{"formula": "intermetallic MoCuAl2", "sg": "Cmmm", "case": "Mo_Cu⁰, 32-atom cell, from the pure elements", "xc": "GGA-PBEsol", "formation energy [eV]": 0.99}
{"formula": "Cs2Pb2STe2", "sg": "C2/m", "case": "Pb_S⁰, 28-atom cell, from the pure elements", "xc": "r2SCAN+rVV10", "remark": "doubtful: it relaxed to a cell whose proportions differ from the given one's by over 8%", "formation energy [eV]": 3.29}
{"formula": "K2SrCd2O4 (potassium strontium cadmium oxide)", "sg": "C2/m", "case": "O_i⁰, 27-atom cell, from the pure elements", "xc": "LDA", "remark": "doubtful: it includes the strain energy of another functional's geometry", "formation energy [eV]": -0.20}
{"formula": "ordered Hf2In0.5Ga0.5", "sg": "P4/mcc", "case": "V_In⁰, 24-atom cell, from the pure elements", "xc": "r²SCAN", "formation energy [eV]": 1.44}
{"formula": "ScPt2Zn", "sg": "I4/mmm", "case": "neutral Pt-on-Zn antisite, 32-atom cell, from the pure elements", "xc": "OFR2", "remark": "doubtful: it includes the strain energy of another functional's geometry", "formation energy [eV]": -0.21}
{"formula": "ordered Zr0.5Ti0.5Te2", "sg": "P2/m", "case": "Zr_Ti⁰, 24-atom cell, from the pure elements", "xc": "MACE-MPA-0 (machine-learned potential)", "remark": "doubtful: it includes the strain energy of another functional's geometry", "formation energy [eV]": -0.50}
{"formula": "MgLaPdSi2 (magnesium lanthanum palladium silicide)", "sg": "I-4m2", "case": "H_i⁰, 25-atom cell, from the pure elements", "xc": "AM05", "remark": "doubtful: it includes the strain energy of another functional's geometry", "formation energy [eV]": 0.26}
{"formula": "SrB2MnO6", "sg": "R-3", "case": "neutral B vacancy, 40-atom cell, from the pure elements", "xc": "r²SCAN", "remark": "doubtful", "formation energy [eV]": 9.74}
{"formula": "MgZn7S4Se4", "sg": "P1", "case": "Se_i⁰, 32-atom cell, from the pure elements", "xc": "r²SCAN", "formation energy [eV]": 2.09}
{"formula": "intermetallic CaNi3Al2", "sg": "P6/mmm", "case": "V_Ni⁰, 36-atom cell, from the pure elements", "xc": "r²SCAN", "formation energy [eV]": 1.57}
{"formula": "Sc2CrH6", "sg": "Fm-3m", "case": "neutral H vacancy, 36-atom cell, from the pure elements", "xc": "GGA-PBEsol", "formation energy [eV]": 1.68}
{"formula": "intermetallic Sc3Cu2Al", "sg": "P4/mmm", "case": "Al_Cu⁰, 24-atom cell, from the pure elements", "xc": "GGA-PBEsol", "formation energy [eV]": -0.24}
{"formula": "CaPt7Bi2P2 (calcium platinum bismuth phosphide)", "sg": "I4/mmm", "case": "V_P⁰, 24-atom cell, from the pure elements", "xc": "r2SCAN+SOC", "remark": "doubtful: it includes the strain energy of another functional's geometry", "formation energy [eV]": 3.30}
{"formula": "intermetallic Ti2IrAl3", "sg": "P6_3/mmc", "case": "Ir_Ti⁰, 36-atom cell, from the pure elements", "xc": "LDA", "remark": "doubtful: it includes the strain energy of another functional's geometry", "formation energy [eV]": -0.21}
{"formula": "BaInAuGe2 (barium indium gold germanide)", "sg": "I4mm", "case": "V_Ge⁰, 25-atom cell, from the pure elements", "xc": "r²SCAN", "formation energy [eV]": 0.59}
{"formula": "InGa2Al5N8 (indium gallium aluminum nitride)", "sg": "Pmm2", "case": "Ga_Al⁰ (site 4 of 4), 32-atom cell, from the pure elements", "xc": "r2SCAN+rVV10", "formation energy [eV]": 2.48}
{"formula": "Si6C5Ge", "sg": "P-4m2", "case": "Li_i⁰, 48-atom cell, from the pure elements", "xc": "PET-OMat-S (machine-learned potential)", "formation energy [eV]": 0.60}
{"formula": "intermetallic ScHf4In5", "sg": "P4/mmm", "case": "N_i⁰, 40-atom cell, from the pure elements", "xc": "MACE-MPA-0 (machine-learned potential)", "formation energy [eV]": -1.67}
{"formula": "intermetallic YPd6Ga4", "sg": "P-6m2", "case": "V_Ga⁰ (9-fold site), 33-atom cell, from the pure elements", "xc": "GGA-PBEsol", "formation energy [eV]": 2.33}
{"formula": "Rb2CaAgF6 (rubidium calcium silver fluoride)", "sg": "P4/mmm", "case": "V_Rb⁰, 30-atom cell, from the pure elements", "xc": "r²SCAN", "remark": "doubtful: it includes the strain energy of another functional's geometry", "formation energy [eV]": 5.09}
{"formula": "TlSe-type In0.5Ga0.5Se", "sg": "I4/mcm", "case": "Ga_Se⁰, 32-atom cell, from the pure elements", "xc": "r²SCAN", "formation energy [eV]": 2.87}
{"formula": "TiNb2As", "sg": "P1", "case": "neutral Nb vacancy (14-fold site), 32-atom cell, from the pure elements", "xc": "r2SCAN+SOC", "remark": "doubtful: it includes the strain energy of another functional's geometry", "formation energy [eV]": 3.04}
{"formula": "intermetallic ScPt2Sn", "sg": "P6_3/mmc", "case": "Pt_i⁰, 32-atom cell, from the pure elements", "xc": "HSE06", "remark": "doubtful: it includes the strain energy of another functional's geometry", "formation energy [eV]": -0.20}
{"formula": "Zr5Ag", "sg": "P4/mmm", "case": "neutral Zr-on-Ag antisite, 24-atom cell, Ag-rich", "xc": "HSE06", "remark": "doubtful: it includes the strain energy of another functional's geometry", "formation energy [eV]": 1.40}
{"formula": "intermetallic Pd2CuIn", "sg": "I4/mmm", "case": "Pd_Cu⁰, 32-atom cell, from the pure elements", "xc": "r2SCAN+SOC", "remark": "doubtful: it includes the strain energy of another functional's geometry", "formation energy [eV]": -0.33}
{"formula": "intermetallic LaPdAg2In4", "sg": "R-3m", "case": "V_In⁰ (4-fold site), 32-atom cell, from the pure elements", "xc": "TM", "remark": "doubtful: it includes the strain energy of another functional's geometry", "formation energy [eV]": 1.31}
{"formula": "Sr2Pd4CuSi3 (strontium palladium copper silicide)", "sg": "P-4m2", "case": "V_Sr⁰, 30-atom cell, from the pure elements", "xc": "HSE06", "remark": "doubtful: it includes the strain energy of another functional's geometry", "formation energy [eV]": 3.33}
{"formula": "MgSc2InN", "sg": "P4/mmm", "case": "neutral In vacancy, 30-atom cell, from the pure elements", "xc": "HSE06", "remark": "doubtful: it includes the strain energy of another functional's geometry", "formation energy [eV]": 3.58}
{"formula": "Ca2Pt7CuP3 (calcium platinum copper phosphide)", "sg": "I-4m2", "case": "Cu_i⁰, 26-atom cell, from the pure elements", "xc": "GGA-PBEsol", "formation energy [eV]": 0.44}
{"formula": "W2SSe2Te", "sg": "P3m1", "case": "Se_W⁰ (next to 3 S and 3 Se), 24-atom cell, from the pure elements", "xc": "mBEEF", "remark": "doubtful: it includes the strain energy of another functional's geometry", "formation energy [eV]": 5.07}
{"formula": "Y8P3S4", "sg": "C2/m", "case": "H_i⁰, 30-atom cell, from the pure elements", "xc": "GGA-PBEsol", "formation energy [eV]": -0.63}
{"formula": "BeB2C2", "sg": "Pmmn", "case": "Li_i⁰, 40-atom cell, from the pure elements", "xc": "rev-vdW-DF2", "remark": "doubtful: it includes the strain energy of another functional's geometry", "formation energy [eV]": 0.07}